Calculated properties

DFT-r2SCAN run on InGaZnO4 in the amorphous phase, O atom (bonded to 1 In and 2 Ga; 2.83 Å from the defect) at an O vacancy holding two H (charge 0; as two H on metals; the missing O was bonded to 2 In and 1 Ga; nearest metals In at 2.0 Å, Ga at 2.0 Å, In at 2.9 Å, Ga at 3.6 Å and Ga at 3.9 Å) (remark: not checked against measurements; a learned potential made the glass; includes a lasting rearrangement of the glass; with the core hole its sign may differ) finished: O 1s binding energy shift in the initial-state approximation, relative to the O mean in the pristine film = 0.14 eV, ΔE_B(O 1s, initial state) with respect to the same site in the defect-free cell = 0.13 eV